Simulation summary

* Hf3RhCu2, (110)-cut slab, around 9 Å thick, {110} surface in the parent cubic setting, substitutional Au on the outermost Cu sites: HSE03 density of states within about 0.2 eV of the Fermi level 0.688 states/eV per atom
* FeNiCu2 (space group P4mm), (110) surface, 5.3 Å film: DFT (LDA) work function 4.77 eV
* Mg3Au2In (space group P4/mmm), (101) surface, 12.5 Å film: PET-MAD-S 1.6 (machine-learned potential) surface energy 0.97 J/m²
* AgOF (space group C2/m), (010) surface plane, thickness t = 9.6 Å: DFT-r2SCAN surface energy 0.16 J/m²
* KBiSe2 (space group R3m), V_Se× (site 1 of 2), supercell size: 28 atoms, reference: pure elements: DFT-HSE06 (remark: doubtful: it includes the strain energy of another functional's geometry) defect formation energy 2.31 eV
* stannite-type CCdTS, Si_S, sublattice concentration 1/16: DFT-PBEsol (remark: doubtful: it includes the strain energy of another functional's geometry) substitution energy 2.60 eV
* Ca2Ti2S3O3 (space group Fmm2): MACE-MPA-0 (machine-learned potential) highest zone-centre vibration of the computed cell 715.0 cm⁻¹
* K2CuVSe4 (space group Fddd), (100) surface plane, thickness t = 5.5 Å: HISS net moment 0.12 μB per atom
* ordered Sn0.25Ge0.75S0.5Se0.5 (space group R3m), (11-20) surface plane, thickness t = 3.9 Å: DFT-HSE06 calculated band gap 1.66 eV
* lithium yttrium double tungstate (LiYW2O8) (space group P2/c): DFT-HSE06 calculated widest gap near the Fermi level 5.117 eV, calculated gap between filled and empty levels 5.117 eV
* Pt3Pd4Au (space group C2/m), V_Pt× (next to 8 Pd and 4 Pt), supercell size: 32 atoms, reference: pure elements: PET-OMAD-S (machine-learned potential) defect formation energy 1.50 eV
* HfCrN (space group P4/nmm), Mn_Cr, sublattice concentration 1/8: DFT (LDA) (remark: doubtful: it includes the strain energy of another functional's geometry) substitution energy 1.07 eV
* NiIn2SnO6 (space group R3): DFT-r2SCAN largest spin moment on one atom 1.677 μB
* Zr3Nb2CN4 (space group Cm), Ti_Nb (next to 3 C and 3 N), sublattice concentration 1/6: DFT-r2SCAN density of states within about 0.4 eV of the Fermi level 0.341 states/eV per atom
* Ta3RuSe8 (space group Cm), As substituting for Se (site 2 of 4), 1 in 16: rVV10 (remark: doubtful: it relaxed to a cell whose proportions differ from the given one's by over 8%) substitution energy 1.43 eV
* GaAl6P3As4 (space group P-1), V_As× (next to 4 Al and 2 Ga), 28-atom supercell: DFT-r2SCAN density of states within about 0.4 eV of the Fermi level 0.195 states/eV per atom